{"formula": "Np3Se4", "sg": "I-43d", "case": "neutral Np vacancy, 28-atom cell, Np-rich", "xc": "MACE-MPA-0 (machine-learned potential)", "formation energy [eV]": 1.13}
{"formula": "MnCl2Br2", "sg": "P-1", "case": "V_Cl^{×} center, supercell size: 30 atoms, reference: pure elements", "xc": "rVV10", "formation energy [eV]": 1.58}
{"formula": "Hf3ZrTaS10", "sg": "P3m1", "case": "V_S^{×} center (site 4 of 10), supercell size: 45 atoms, reference: pure elements", "xc": "r2SCAN+D3(BJ)", "formation energy [eV]": 2.85}
{"formula": "Si6Ge5Sn", "sg": "Pm", "case": "Li_i^{×} center, supercell size: 24 atoms, reference: pure elements", "xc": "r2SCAN meta-GGA", "formation energy [eV]": 0.27}
{"formula": "ordered Ba0.5Sr0.5Te", "sg": "P4/mmm", "case": "Sr_Ba^{×} center, supercell size: 32 atoms, reference: pure elements", "xc": "TM", "remark": "doubtful: it includes the strain energy of another functional's geometry", "formation energy [eV]": 0.13}
{"formula": "CaMg6VO8", "sg": "P4/mmm", "case": "Vac_Mg^{×} center (site 1 of 3), supercell size: 32 atoms, reference: pure elements", "xc": "r2SCAN+D3(BJ)-ATM", "remark": "doubtful: the run may have ended in a false, metastable or unconverged electronic or spin state", "formation energy [eV]": 5.23}
{"formula": "Ta2Te2Se", "case": "V_Se^{×} center in a sheet, supercell size: 30 atoms, reference: pure elements", "xc": "r2SCAN meta-GGA", "formation energy [eV]": 3.21}
{"formula": "BaP2O4H4", "sg": "P2/c", "case": "V_Ba^{×} center, supercell size: 44 atoms, reference: pure elements", "xc": "r2SCAN+D3(BJ)", "formation energy [eV]": 12.10}
{"formula": "Mg3Cd2ZnTe6", "sg": "P-4m2", "case": "neutral Zn-on-Mg antisite (site 2 of 2), 48-atom cell, from the pure elements", "xc": "DFT (PBEsol)", "formation energy [eV]": 0.90}
{"formula": "TiRuNiAl", "sg": "F-43m", "case": "Al_Ti^{×} center, supercell size: 32 atoms, reference: pure elements", "xc": "BLYP", "remark": "doubtful: it includes the strain energy of another functional's geometry", "formation energy [eV]": -0.16}
{"formula": "Y2Pd3AgAl4", "sg": "P-4m2", "case": "V_Pd^{×} center (4-fold site), supercell size: 30 atoms, reference: pure elements", "xc": "rev-vdW-DF2", "remark": "doubtful: it includes the strain energy of another functional's geometry", "formation energy [eV]": 2.19}
{"formula": "In6AlP2As5", "sg": "Cm", "case": "Al_P^{×} center (next to 4 In), supercell size: 42 atoms, reference: pure elements", "xc": "HSE06 hybrid DFT", "remark": "doubtful: the cell isn't fully relaxed", "formation energy [eV]": 3.00}